When H* on Al-terminated RuAl(100) pre-covered with 20.5 H nm⁻² (periodic surface cell of 1.07 square nanometres) is calculated with rev-vdW-DF2, the shortest interfacial H–Al bond, adsorbate H to surface Al is 1.58 Å.